We ran M08-SO on C₈H₂₄N₆NiO₄ in P1̄ and found that its magnetic moment per atom is 0.0 μB/atom.
When MgNbFeAl in F-43m (on the lattice of MgNbRuAl) is calculated with PBE0, the magnetic moment per atom is 0.0 μB/atom.
We ran optB88-vdW on ZrFeSb in P6₃mc and found that its magnetic moment per atom is 0.3 μB/atom.
We ran MS1 on Pb₂FeBiO₆ in Fm3̄m and found that its magnetic moment per atom is 0.3 μB/atom.